Calculated properties

## NH3 coadsorbed with acac on Mo(321) (acac preadsorbed at 1.8 nm⁻²), 1.67 nm² cell, acac: acetylacetonate
rev-vdW-DF2 results
remark: the layer has a lower arrangement that the search missed
net Bader charge on the adsorbate: 0.04 e
work function change on adsorption: -0.30 eV
highest harmonic wavenumber of the adsorbate: 3422 cm-1

## Cl adsorbed on the Si-terminated (112) surface of tetragonal MoSi2 with 16.9 preadsorbed F atoms per nm², surface cell area 1.24 nm²
rev-vdW-DF2 results
remark: the surface itself rearranges; the layer rearranges into a higher form than its reference, and a lower one may exist; the layer has a lower arrangement that the search missed; may include a further rebuilding of the surface
net Bader charge on the adsorbate: -0.66 e
work function change on adsorption: 0.07 eV
highest harmonic wavenumber of the adsorbate: 349 cm-1